First-principles data

formula & space group & method & E_form [eV atom⁻¹] & experiment \\
\hline
Cu4TiAs2P2 & P3m1 & r²SCAN+rVV10 & -0.3 & - \\
Cu2B2O5 & C2/m & r²SCAN+U & -1.8 & - \\
ditantalum nitride & P-3m1 & DFT (r2SCAN) & -0.9 & Ta2N (hexagonal L'3, P63/mmc): formation enthalpy = -64.7 kcal/mol (298 K) \\
Mg2SnPBr3 & P-3m1 & r²SCAN+rVV10 & -1.2 & - \\
Pt5Ta4Ge5 & Cc & DFT (r2SCAN) & -0.5 & - \\
AlRh5V2Mg2 & R-3m & DFT (r2SCAN) & -0.6 & - \\
iron phosphate & C2 & r²SCAN+U & -1.9 & FePO4 (phase not stated): formation enthalpy = -299.6 kcal/mol (298 K) \\
AlSn2Se5F & C2/m & r²SCAN+rVV10 & -1.0 & - \\
NiZnSb2O5 & P21/c & r²SCAN+U+rVV10 & -1.4 & - \\
VGd2O5 & Cm & r²SCAN+U & -3.1 & - \\
Mg3Cu2O5 & C2/m & r²SCAN+U & -2.1 & - \\
Ta2Cu2Se5 & R-3m & r²SCAN+rVV10 & -0.5 & - \\
Al2GaFe3 & C2/m & DFT (r2SCAN) & -0.2 & - \\
W4SrGe & P21/m & DFT (r2SCAN) & -0.1 & - \\
GaNbRh2 & I4/mmm & DFT (PBEsol) & -0.6 & - \\
Sc2BiO5 & Pc & r²SCAN+rVV10 & -2.8 & - \\